First-principles data

When wz-ZnO with a cation-site Ca concentration of 25% ((0001) thin film under -1% biaxial strain, one quasirandom Zn36Ca12O48 supercell, monodomain state) is calculated with r²SCAN+rVV10 (remark: not checked against measurements), the elastic constant C11 is 170 GPa, the elastic constant C12 is 116 GPa, the elastic constant C13 is 104 GPa, the elastic constant C33 is 146 GPa and the elastic constant C44 is 30 GPa.
We ran HSE06 on yttrium-doped wurtzite Zn0.67Mg0.33O (12.5% of the cation sites) with 6.25% compensating cation vacancies (fully relaxed, single Zn23Mg16Y6O48 SQS, single domain) (remark: not checked against measurements) and found that its elastic constant C11 is 160 GPa, its elastic constant C12 is 95 GPa, its elastic constant C13 is 80 GPa, its elastic constant C33 is 138 GPa and its elastic constant C44 is 44 GPa.
When wz-AlN with a cation-site Y concentration of 16.7% ((0001) thin film under +1% biaxial strain, one quasirandom Al40Y8N48 supercell, monodomain state) is calculated with r2SCAN (remark: not checked against measurements), the elastic constant C11 is 305 GPa, the elastic constant C12 is 127 GPa, the elastic constant C13 is 113 GPa, the elastic constant C33 is 274 GPa and the elastic constant C44 is 102 GPa.
When wurtzite GaN with 8.33% Zn and 8.33% Ti on the cation sublattice ((0001) thin film under -2% biaxial strain, one quasirandom Ga40Zn4Ti4N48 supercell, monodomain state) is calculated with r²SCAN+rVV10 (remark: not checked against measurements), the elastic constant C11 is 367 GPa, the elastic constant C12 is 167 GPa, the elastic constant C13 is 116 GPa, the elastic constant C33 is 401 GPa and the elastic constant C44 is 82 GPa.
We ran r²SCAN+rVV10 on polar orthorhombic (Pca21) Hf0.5Zr0.5O2 with Sc on 12.5% of the cation sites and compensating vacancies on 3.12% of the O sites (zero stress, single Hf14Zr14Sc4O62 SQS, single domain, axis 1 ∥ long axis, axis 3 ∥ P (fluorite reference)) (remark: not checked against measurements) and found that its elastic constant C11 is 310 GPa, its elastic constant C22 is 399 GPa, its elastic constant C33 is 406 GPa, its elastic constant C23 is 136 GPa, its elastic constant C13 is 99 GPa and its elastic constant C12 is 144 GPa.
We ran PBEsol on wz-GaN with a cation-site Sc concentration of 16.7% ((0001) thin film under 0% biaxial strain, one quasirandom Ga40Sc8N48 supercell, monodomain state) (remark: not checked against measurements) and found that its elastic constant C11 is 301 GPa, its elastic constant C12 is 133 GPa, its elastic constant C13 is 110 GPa, its elastic constant C33 is 294 GPa and its elastic constant C44 is 79 GPa.
We ran HSE06 on wz-GaN with a cation-site Gd concentration of 50% (fully relaxed, single Ga24Gd24N48 SQS, single domain) (remark: not checked against measurements) and found that its elastic constant C11 is 171 GPa, its elastic constant C12 is 106 GPa, its elastic constant C13 is 108 GPa, its elastic constant C33 is 169 GPa and its elastic constant C44 is 61 GPa.
We ran LDA on wurtzite GaN in which Mg replaces 12.5% of the cations and 4.17% of the N sites are left vacant for charge compensation (fully relaxed, single Ga42Mg6N46 SQS, single domain) (remark: not checked against measurements; the gap is narrow, which makes responses unsure) and found that its elastic constant C11 is 302 GPa, its elastic constant C12 is 122 GPa, its elastic constant C13 is 95 GPa, its elastic constant C33 is 324 GPa and its elastic constant C44 is 78 GPa.
When polar orthorhombic (Pca21) Hf0.5Zr0.5O2 with Sr on 6.25% of the cation sites and compensating vacancies on 3.12% of the O sites (zero stress, single Hf15Zr15Sr2O62 SQS, single domain, axis 1 ∥ long axis, axis 3 ∥ P (fluorite reference)) is calculated with LDA (remark: not checked against measurements), the elastic constant C11 is 372 GPa, the elastic constant C22 is 353 GPa, the elastic constant C33 is 354 GPa, the elastic constant C23 is 121 GPa, the elastic constant C13 is 128 GPa and the elastic constant C12 is 154 GPa.
We ran r²SCAN+rVV10 on wurtzite Al0.83Sc0.17N with In on 8.33% of the cation sites (stress-free, one quasi-random Al36Sc8In4N48 cell, single domain) (remark: not checked against measurements) and found that its elastic constant C11 is 333 GPa, its elastic constant C12 is 144 GPa, its elastic constant C13 is 122 GPa, its elastic constant C33 is 284 GPa and its elastic constant C44 is 101 GPa.
When polar orthorhombic (Pca21) HfO2 with Er on 6.25% of the cation sites and compensating vacancies on 1.56% of the O sites (Hf30Er2O63 SQS (one configuration), (001) film, in-plane strain -2% biaxial, single domain, long axis labelled 1, polarization axis labelled 3 with its sense taken from the fluorite parent) is calculated with r²SCAN+rVV10 (remark: not checked against measurements), the elastic constant C11 is 455 GPa, the elastic constant C22 is 407 GPa, the elastic constant C33 is 428 GPa, the elastic constant C23 is 151 GPa, the elastic constant C13 is 146 GPa and the elastic constant C12 is 202 GPa.
We ran HSE06 on polar orthorhombic (space group No. 29, Pca2_1) ZrO2 containing Nb on 12.5% of cation sites and compensating cation-site vacancies on 3.12% of cation sites (zero stress, single Zr27Nb4O64 SQS, single domain, axis 1 ∥ long axis, axis 3 ∥ P (fluorite reference)) (remark: not checked against measurements) and found that its elastic constant C11 is 229 GPa, its elastic constant C22 is 345 GPa, its elastic constant C33 is 346 GPa, its elastic constant C23 is 102 GPa, its elastic constant C13 is 49 GPa and its elastic constant C12 is 75 GPa.
We ran HSE06 on layer-ordered wurtzite AlN with La on 8.33% of cation sites, filling one basal plane after the next adjacent one (monodomain state, Al44La4N48 cell at its equilibrium lattice parameters) (remark: not checked against measurements) and found that its elastic constant C11 is 338 GPa, its elastic constant C12 is 130 GPa, its elastic constant C13 is 109 GPa, its elastic constant C33 is 323 GPa and its elastic constant C44 is 86 GPa.
When wurtzite AlN with B on 8.33% of the cation sites and Gd on 8.33% of the cation sites (stress-free, one quasi-random Al40B4Gd4N48 cell, single domain) is calculated with r²SCAN+rVV10 (remark: not checked against measurements), the elastic constant C11 is 331 GPa, the elastic constant C12 is 129 GPa, the elastic constant C13 is 120 GPa, the elastic constant C33 is 327 GPa and the elastic constant C44 is 100 GPa.
We ran r²SCAN+rVV10 on wurtzite AlN with 12.5% Ca and 12.5% Zr on the cation sublattice (fully relaxed, single Al36Ca6Zr6N48 SQS, single domain) (remark: not checked against measurements) and found that its elastic constant C11 is 296 GPa, its elastic constant C12 is 139 GPa, its elastic constant C13 is 117 GPa, its elastic constant C33 is 240 GPa and its elastic constant C44 is 92 GPa.
When Ti-substituted Pca2₁ ZrO2, 6.25% of cation sites (Zr30Ti2O64 SQS (one configuration), (111) film, in-plane strain +2% biaxial, single domain, long axis labelled 1, polarization axis labelled 3 with its sense taken from the fluorite parent) is calculated with PBEsol (remark: not checked against measurements), the elastic constant C11 is 246 GPa, the elastic constant C22 is 343 GPa, the elastic constant C33 is 349 GPa, the elastic constant C23 is 107 GPa, the elastic constant C13 is 64 GPa and the elastic constant C12 is 83 GPa.
We ran PBEsol on wurtzite ZnO with 4.17% of the anions replaced by Se (monodomain state, Zn48O46Se2 cell at its equilibrium lattice parameters) (remark: not checked against measurements) and found that its elastic constant C11 is 194 GPa, its elastic constant C12 is 117 GPa, its elastic constant C13 is 104 GPa, its elastic constant C33 is 212 GPa and its elastic constant C44 is 35 GPa.
When polar orthorhombic HfO2 (S.G. 29, Pca21), 1.56% O site vacancies, uncompensated ((001) film, biaxial misfit strain +2%, Hf32O63 computational cell, one domain, axis 1 longest, P defined relative to fluorite and pointing along axis 3) is calculated with r²SCAN+rVV10 (remark: not checked against measurements), the elastic constant C11 is 292 GPa, the elastic constant C22 is 385 GPa, the elastic constant C33 is 355 GPa, the elastic constant C23 is 111 GPa, the elastic constant C13 is 78 GPa and the elastic constant C12 is 93 GPa.
When polar orthorhombic (Pca21) HfO2 ((001) film, +1% biaxial strain, single domain, axis 1 = long axis, axis 3 ∥ P (fluorite reference)) is calculated with LDA (remark: not checked against measurements), the elastic constant C11 is 392 GPa, the elastic constant C22 is 410 GPa, the elastic constant C33 is 385 GPa, the elastic constant C23 is 131 GPa, the elastic constant C13 is 120 GPa and the elastic constant C12 is 147 GPa.
When polar orthorhombic (Pca21) Hf0.5Zr0.5O2 with Sr on 3.12% of the cation sites and compensating vacancies on 1.56% of the O sites (Zr16Hf15SrO63 SQS (one configuration), (111) film, in-plane strain -2% biaxial, single domain, long axis labelled 1, polarization axis labelled 3 with its sense taken from the fluorite parent) is calculated with r²SCAN+rVV10 (remark: not checked against measurements), the elastic constant C11 is 416 GPa, the elastic constant C22 is 386 GPa, the elastic constant C33 is 370 GPa, the elastic constant C23 is 127 GPa, the elastic constant C13 is 132 GPa and the elastic constant C12 is 169 GPa.
When polar o-ZrO2 co-doped on the cation sublattice with Y (6.25%) and Ta (6.25%) (Zr28Y2Ta2O64 SQS (one configuration), (001) film, in-plane strain +2% biaxial, single domain, long axis labelled 1, polarization axis labelled 3 with its sense taken from the fluorite parent) is calculated with LDA (remark: not checked against measurements), the elastic constant C11 is 299 GPa, the elastic constant C22 is 364 GPa, the elastic constant C33 is 332 GPa, the elastic constant C23 is 113 GPa, the elastic constant C13 is 92 GPa and the elastic constant C12 is 102 GPa.
When wz-AlN with a cation-site B concentration of 8.33% ((0001) thin film under +3% biaxial strain, one quasirandom Al44B4N48 supercell, monodomain state) is calculated with PBEsol (remark: not checked against measurements), the elastic constant C11 is 338 GPa, the elastic constant C12 is 99 GPa, the elastic constant C13 is 110 GPa, the elastic constant C33 is 278 GPa and the elastic constant C44 is 126 GPa.
We ran r²SCAN+rVV10 on polar o-ZrO2 co-doped on the cation sublattice with Y (12.5%) and W (6.25%) (zero stress, single Zr26Y4W2O64 SQS, single domain, axis 1 ∥ long axis, axis 3 ∥ P (fluorite reference)) (remark: not checked against measurements) and found that its elastic constant C11 is 316 GPa, its elastic constant C22 is 347 GPa, its elastic constant C33 is 347 GPa, its elastic constant C23 is 115 GPa, its elastic constant C13 is 94 GPa and its elastic constant C12 is 119 GPa.
We ran LDA on polar orthorhombic (Pca21) Hf0.5Zr0.5O2 with Ca on 3.12% of the cation sites and compensating vacancies on 1.56% of the O sites (Zr16Hf15CaO63 SQS (one configuration), (111) film, in-plane strain +1% biaxial, single domain, long axis labelled 1, polarization axis labelled 3 with its sense taken from the fluorite parent) (remark: not checked against measurements) and found that its elastic constant C11 is 370 GPa, its elastic constant C22 is 387 GPa, its elastic constant C33 is 382 GPa, its elastic constant C23 is 131 GPa, its elastic constant C13 is 123 GPa and its elastic constant C12 is 152 GPa.
We ran HSE06 on wurtzite AlN with Ca on 16.7% of the cation sites and Ta on 8.33% of the cation sites (stress-free, one quasi-random Al36Ca8Ta4N48 cell, single domain) (remark: not checked against measurements) and found that its elastic constant C11 is 290 GPa, its elastic constant C12 is 125 GPa, its elastic constant C13 is 112 GPa, its elastic constant C33 is 247 GPa and its elastic constant C44 is 85 GPa.
When charge-compensated Y/Si co-doped polar orthorhombic ZrO2 (Pca2_1) with Y on 6.25% and Si on 3.12% of cation sites and vacancies on 1.56% of O sites (zero stress, single Zr29Y2SiO63 SQS, single domain, axis 1 ∥ long axis, axis 3 ∥ P (fluorite reference)) is calculated with r²SCAN+rVV10 (remark: not checked against measurements), the elastic constant C11 is 331 GPa, the elastic constant C22 is 371 GPa, the elastic constant C33 is 371 GPa, the elastic constant C23 is 127 GPa, the elastic constant C13 is 113 GPa and the elastic constant C12 is 136 GPa.
When Y-doped, O-deficient Pca2_1 HfO2 with Y on 6.25% of cation sites and O vacancies on 1.56% (charge-compensating) plus 1.56% (uncompensated) of the O sites (zero stress, single Hf30Y2O62 SQS, single domain, axis 1 ∥ long axis, axis 3 ∥ P (fluorite reference)) is calculated with r²SCAN+rVV10 (remark: not checked against measurements), the elastic constant C11 is 382 GPa, the elastic constant C22 is 389 GPa, the elastic constant C33 is 382 GPa, the elastic constant C23 is 129 GPa, the elastic constant C13 is 118 GPa and the elastic constant C12 is 153 GPa.
When wurtzite AlN with 12.5% Be and 12.5% Ti on the cation sublattice (fully relaxed, single Al36Be6Ti6N48 SQS, single domain) is calculated with r²SCAN+rVV10 (remark: not checked against measurements), the elastic constant C11 is 369 GPa, the elastic constant C12 is 144 GPa, the elastic constant C13 is 124 GPa, the elastic constant C33 is 287 GPa and the elastic constant C44 is 114 GPa.
When charge-compensated Al/Ga co-doped polar orthorhombic Hf0.5Zr0.5O2 (Pca2_1) with Al on 6.25% and Ga on 6.25% of cation sites and vacancies on 3.12% of O sites (zero stress, single Hf14Zr14Al2Ga2O62 SQS, single domain, axis 1 ∥ long axis, axis 3 ∥ P (fluorite reference)) is calculated with r2SCAN (remark: not checked against measurements; the polar phase is strongly distorted), the elastic constant C11 is 291 GPa, the elastic constant C22 is 362 GPa, the elastic constant C33 is 363 GPa, the elastic constant C23 is 125 GPa, the elastic constant C13 is 83 GPa and the elastic constant C12 is 115 GPa.
When wz-GaN with a cation-site In concentration of 16.7% (fully relaxed, single Ga40In8N48 SQS, single domain) is calculated with LDA (remark: not checked against measurements), the elastic constant C11 is 334 GPa, the elastic constant C12 is 134 GPa, the elastic constant C13 is 102 GPa, the elastic constant C33 is 369 GPa and the elastic constant C44 is 86 GPa.
We ran r2SCAN on wz-GaN with a cation-site B concentration of 4.17% ((0001) thin film under 0% biaxial strain, one quasirandom Ga46B2N48 supercell, monodomain state) (remark: not checked against measurements) and found that its elastic constant C11 is 371 GPa, its elastic constant C12 is 134 GPa, its elastic constant C13 is 97 GPa, its elastic constant C33 is 409 GPa and its elastic constant C44 is 101 GPa.
We ran r2SCAN on wurtzite ZnO with Na on 4.17% of the cation sites and compensating vacancies on 2.08% of the O sites (stress-free, one quasi-random Zn46Na2O47 cell, single domain) (remark: not checked against measurements) and found that its elastic constant C11 is 191 GPa, its elastic constant C12 is 118 GPa, its elastic constant C13 is 103 GPa, its elastic constant C33 is 193 GPa and its elastic constant C44 is 34 GPa.